Simulation summary

amorphous InGaZnO4 generated with a cooling rate of 270 K/ps, In atom (neighbours O at 2.10, 2.13, 2.19, 2.26 and 2.55 Å; H at 1.78 Å; nearest metal Ga at 3.01 Å; 1.78 Å from the defect) at an O vacancy holding two H (charge 0; as two H on metals; the missing O was bonded to 2 In and 1 Ga; nearest metals Ga at 1.8 Å, In at 2.3 Å, Zn at 2.8 Å, In at 2.9 Å and Zn at 3.5 Å); HSE06 ΔSCF on r2SCAN geometries (remark: not checked against measurements; a learned potential made the glass; includes a lasting rearrangement of the glass); In 3d XPS binding energy shift vs. the mean over In atoms in the defect-free film: 0.03 eV
SrF2(111), top Sr atom (originally bonded to 7 F) carrying 2 H (the surface has 2 F fewer), simulation cell with a 1.29 nm² cross-section parallel to the surface; r2SCAN+rVV10; atoms-in-molecules (AIM) Bader charge of Sr: 1.67 e; combined Bader charge of the ligands: -1.55 e; Δz of the Sr atom (positive outward): 0.00 Å; smallest bond length linking the strontium atom to the surface: 2.47 Å; number of unbroken bonds between the Sr atom and the surface: 5
amorphous In-Ga-Zn oxide (In:Ga:Zn = 2:2:1), O atom (neighbours Ga at 1.83 Å (which has 4 O), In at 2.20 Å (6 O), In at 2.27 Å (6 O); H at 2.10 Å; 2.1 Å from the defect) at interstitial H (charge 0; as H on metal; nearest metals In at 2.3 Å, Ga at 2.3 Å, In at 2.4 Å, Ga at 2.4 Å and Ga at 2.9 Å); LAK on r2SCAN geometries (remark: a learned potential made the glass; this form is never the stable one in HSE06); ¹⁷O a_iso: -68.0 MHz; smallest-magnitude principal component of the oxygen-17 hyperfine interaction: -46.0 MHz; intermediate-magnitude principal component of the oxygen-17 hyperfine interaction: -46.0 MHz; ¹⁷O hyperfine coupling Azz (largest-magnitude principal value): -112 MHz
perovskite CaTiO3 with 2 La for Ca and 1 Ca vacancy in 8 formula units, lowest arrangement found, stress-free, space group Pmm2; PBEsol (remark: not checked against measurements); theoretical E_gap: 2.49 eV
gaseous PN, name: phosphorus mononitride; PBE0-D3(BJ)//ωB97X-D3(BJ); first vertical ionization energy: 11.77 eV
organosilica glass (SiCOH) with Si:CH3 = 3:2 (model composition Si27C18O45H54), one HCl molecule; rev-vdW-DF2 on r2SCAN+rVV10 geometries (remark: not checked against measurements; the glass is a bond-switching model; in some cells one of the path's saddles is unconfirmed, so the barrier may be too low, or a lower path may be missing, or the top is approximate, as no saddle converged, or what the saddle joins is unconfirmed); median of ETS − E_gas for permeation over 5 cells (TS: highest point of the easiest path through the glass, gas: free-gas reference state): 0.15 eV; median diffusion barrier over 5 cells (highest point on the lowest-barrier path through the glass, relative to the lowest-energy site): 0.56 eV
Ag2Lu in I4/mmm, no. 139; PBEsol + Boltzmann transport with electron-phonon scattering (remark: the same calculation in r2SCAN missed its lab check); phonon-limited electrical resistivity along a at 295 K: 7.23 μΩ·cm; phonon-limited electrical resistivity along c at 295 K: 7.47 μΩ·cm; phonon-limited electrical resistivity at 295 K from the direction-averaged conductivity: 7.30 μΩ·cm; electron mean free path at 295 K, ρλ/ρph: 21.5 nm
aqueous cleavage of the Si-N bond of Si(NH2)2(OH)-NHSiH3 (a cluster model of silicon nitride) by water (helped by NH4⁺), associative attack at 1 molar etchant, with 3 more water molecules included explicitly; ωB97M-V/C-PCM//B3LYP-D4 (remark: this method missed its lab check); G_rel of the reactant complex (RC) at 25 °C, with the infinitely separated reactants set to zero: 27.3 kJ mol⁻¹; G(TS1) − G(separated reactants) for Si–O bond formation with H transfer at 25 °C: 49.1 kJ mol⁻¹; G_rel of the 1st intermediate (adduct, T = 25 °C, referenced to separated reactants): -2.2 kJ mol⁻¹; TS2 free energy referenced to the free reactants (H-transfer step, T = 25 °C): 29.6 kJ mol⁻¹; Gibbs free energy change from the separated reactants to the second intermediate, an adduct, at 25 °C: 5.5 kJ mol⁻¹; ΔG(separated reactants → adduct IM3) at 25 °C: 21.5 kJ mol⁻¹
Ti(OiPr)4 adsorbed on bare Mo(110), not dissociated, surface concentration 0.65E14 cm-2; rev-vdW-DF2; closest bonding distance of adsorbate O to surface Mo: 2.14 Å
amorphous oxide with a metal composition of In:Ga:Zn = 1:2:1, O atom (bonded to 1 Ga and 2 Zn at 1.87 to 1.94 Å), no defects, quench #4; r2SCAN (remark: such values missed their lab check; a learned potential made the glass); C_Q (e²qQ/h) of ¹⁷O: 3.26 MHz; quadrupolar asymmetry parameter ηQ: 0.54
amorphous oxide with a metal composition of In:Ga:Zn = 5:1:3, In atom (neighbours O at 2.08, 2.09, 2.15 and 2.32 Å; nearest metal Zn at 3.01 Å; 2.03 Å from the defect) with the most spin in its sphere at an O vacancy (charge +1; the missing O was bonded to 4 In; nearest metals In at 2.0 Å, In at 2.4 Å, In at 2.6 Å, In at 2.6 Å and Zn at 3.3 Å); HSE06 on r2SCAN geometries (remark: not checked against measurements; a learned potential made the glass; it may ionize in a larger cell; this method's Ga and In couplings were 30 to 70% too small in two measured radicals; the isotropic part lacks core polarization); ¹¹⁵In Fermi contact hyperfine coupling: 3918 MHz; principal ¹¹⁵In hyperfine coupling constant of least magnitude: 3838 MHz; intermediate-magnitude principal value of the ¹¹⁵In hyperfine tensor: 3838 MHz; largest-magnitude eigenvalue of the In-115 hyperfine matrix: 4079 MHz
amorphous Si3N4 with one added Ru atom, average of the lowest-energy sites of the cells; DD-PBE0 on r2SCAN geometries (remark: not checked against measurements; a learned potential made the glass; the guest binds to a flaw of the glass in some cells; charge or spin leaves the guest in some cells; an electronic state is unsure; inside a band); charge-state transition level (4+/3+) referenced to the VBM: -0.19 eV
reaction Al(CH3CH(CH2)CH3)(Me-amd)* → Al(CH3CH(CH2)CH3)* + Me-amd* on Al-terminated θ-CuAl2(001), Me-amd: N,N'-dimethylacetamidinate; optB88-vdW//rev-vdW-DF2 (remark: the same calculation in rev-vdW-DF2 missed its lab check; the saddle has no imaginary mode on a rigid slab; DFT didn't follow the whole path); reaction barrier measured from the adsorbed reactant: 0.80 eV
Ni–F bond cleavage NiF* → Ni* + F* on the Ni/Si-terminated (111) face of NiSi; rev-vdW-DF2 (remark: this method missed its lab check; a bond is so stretched that an adsorbate may be little more than its pieces; no saddle was found on the path); barrier along the proposed path, relative to the adsorbed reactant: 0.00 eV
α-quartz SiO2 in P3221, As on Si's site next to B on Si's site, charge +1, spin 1/2, about C1 symmetry, nucleus: Si with 4 O at 1.60 to 1.65 Å, 3.32 Å from the atom with the most spin; PBEsol on HSE06 geometries (remark: HSE06, which gave the structure, may spread the hole too far); spin-up minus spin-down electron count in the atom's Voronoi cell: 0.000 electrons
bare W(110), reaction [CH2O]* + Hf(MeCp)2Me(OMe) → Me* + [CH2O]Hf(MeCp)2(OMe)* (Hf(MeCp)2Me(OMe) = methoxo(methyl)bis(methylcyclopentadienyl)hafnium) at a full inhibitor layer of trimethoxy(propyl)silane (bound by Si(nPr)(OMe)3 → SiC5H13O2* + CH2O* + ½ H2; 2.0 per nm²), 1.48 nm² cell, gas at 10 Pa; transition-state theory on r2SCAN+rVV10 (remark: not checked against measurements; from a constrained structure, not a true saddle; with estimated vibrations); log10(ν / s⁻¹) of the reaction out of the adsorbed state at 250 °C: 9.7; log10 of the surface reaction rate constant relative to the adsorbed state, k in s⁻¹, T = 250 °C: -6.3
reaction Mo((CH3)3CN)2(N(CH3)2)2(g) + Si2H6(g) → MoSi2(s) + (CH3)3CNH2(g) + CH3C(CH2)CH3(g) + 2 CH3NCH2(g) + 2 H2(g) + NH3(g); RPBE//rev-vdW-DF2 (remark: this method missed its lab check, putting depositions too far uphill); electronic energy of reaction: -0.86 eV; thermodynamic driving force as ΔG of reaction at 200 °C, each gas at 1 bar: -4.23 eV; thermodynamic driving force as ΔG of reaction at 300 °C, each gas at 1 bar: -4.90 eV; thermodynamic driving force as ΔG of reaction at 400 °C, each gas at 1 bar: -5.56 eV
bare Al(111), reaction RuO4 → RuO3* + O* (dissociative adsorption), 1.10 nm² cell; r2SCAN+rVV10 (remark: other bonds change too; the saddle covers only a later part of the step); zero-point vibrational correction to Ea, from the start of the path: -0.05 eV; ZPE contribution to the saddle-point energy relative to the separated reactants: -0.01 eV
amorphous oxide with a metal composition of In:Ga:Zn = 1:3:2, O atom (neighbours Ga at 1.83 Å (which has 3 O), Zn at 1.89 Å (4 O), Zn at 2.08 Å (4 O); 2.8 Å from the defect) at an O vacancy holding two H (charge 0; as two H on metals; the missing O was bonded to 2 Ga and 1 Zn; nearest metals Ga at 1.7 Å, Zn at 2.0 Å, Ga at 2.0 Å, Ga at 3.1 Å and In at 3.4 Å); HSE06 ΔSCF on r2SCAN geometries (remark: not checked against measurements; a learned potential made the glass); O 1s XPS binding energy shift vs. the mean over O atoms in the defect-free film: -0.29 eV
isolated Pt⁰–Pt⁰ atom pair, lowest electronic state found, unrestricted calculation; scalar-relativistic r2SCAN; difference between the numbers of majority- and minority-spin electrons at 2 Å: 2; difference between the numbers of majority- and minority-spin electrons at 2.2 Å: 2
amorphous In2O3 with one added Ga atom, charge state q = +3, arithmetic mean over cells; r2SCAN+rVV10 on r2SCAN geometries (remark: not checked against measurements; a learned potential made the glass); Em for migration 10 Å away from the lowest-energy site: 2.54 eV
the aqueous equilibrium [BF2(OH)2]⁻ ⇌ [BOF2(OH)]²⁻ + H⁺; r2SCAN-D4/SMD//B3LYP-D4 with 12 explicit outer waters (remark: the same calculation in ωB97M-V/SMD missed its lab check; the method's mean absolute error on like measurements is 2.6 log units); −log Ka at 25 °C: 14.3
OH-terminated α-Al2O3(0001) with a bridging-OH coverage of 15.3 per nm², reaction O-H* + O-GaEt2* → (O)2GaEt* + C2H6 (later ligand exchange; following O-H* + GaEt3 → O-GaEt2* + C2H6; the grafted Ga is bonded to one O and one OH of the surface), cell cross-section 1.37 nm² parallel to the surface; transition-state theory on rev-vdW-DF2//r2SCAN+rVV10 (remark: r2SCAN+rVV10 missed its lab check on barriers); log k (base 10, s⁻¹), 100 °C: 0.7; log k (base 10, s⁻¹), 200 °C: 3.2; log k (base 10, s⁻¹), 300 °C: 4.9; log k (base 10, s⁻¹), 400 °C: 6.0
gas-phase reaction WF2 → WF + F; a collision-limit estimate on CCSD(T)//PBE0-D3(BJ) (remark: not checked against measurements; spin-orbit coupling is treated only roughly; a ground state's spin is unsure); log10 of an upper bound on the high-pressure rate constant in s⁻¹ at 200 °C: -48.7; log10 of an upper bound on the high-pressure rate constant in s⁻¹ at 300 °C: -37.1; log10 of an upper bound on the high-pressure rate constant in s⁻¹ at 400 °C: -28.9